Calculated properties

At the HSE06 level, PdPtSi2 (P4/mmm, No. 123) (remark: doubtful: it includes the strain energy of another functional's geometry) shows a structural energy difference relative to the Fm-3m form of 31.25 meV/atom.
At the r2SCAN level, AuF6P (F-43m, No. 216) shows a structural energy difference relative to the Fm-3m form of -34.68 meV/atom.
According to rMS-RPBEl, Co7Fe (Cmmm, No. 65) (remark: doubtful: it includes the strain energy of another functional's geometry) has a structural energy difference relative to the Fm-3m form of 5.22 meV/atom.
At the SOGGA level, K3AlF6 (R-3) shows a structural energy difference relative to the Fm-3m form of -14.37 meV/atom.
At the WC level, In2Rh (Pnma, No. 62) (remark: doubtful: it includes the strain energy of another functional's geometry) shows a structural energy difference relative to the Fm-3m form of -31.15 meV/atom.
According to r2SCAN+rVV10, Cu2Ge (P-62m, No. 189) (remark: doubtful: it includes the strain energy of another functional's geometry) has a structural energy difference relative to the Fm-3m form of 27.72 meV/atom.
At the RPA@r2SCAN level, Ca2Rh (I4/mmm, No. 139) shows a structural energy difference relative to the Fm-3m form of -67.99 meV/atom.
According to LDA (VWN), Cu3V (P63/mmc, No. 194) (remark: not the ground state; doubtful: it includes the strain energy of another functional's geometry) has a structural energy difference relative to the Fm-3m form of 86.04 meV/atom.